DFT results

With r2SCAN, we obtain for ordered In₀.₂₅Al₀.₇₅P₀.₂₅Sb₀.₇₅ (Pmm2, orthorhombic) a conduction-band effective mass of 0.15 m_e.
Calculations on PtNiCu₃Al₅ (P4mm, tetragonal) with PBEsol (remark: doubtful) yield an arithmetic mean of the Voigt and Reuss shear moduli of 51.67 GPa, an E_Hill of 139.1 GPa, an elastic modulus C33 of 180.7 GPa, a ν (Hill average) of 0.346, a longitudinal wave speed cL in a polycrystal of 5.429 km/s and a transverse wave speed cT in a polycrystalline solid of 2.634 km/s.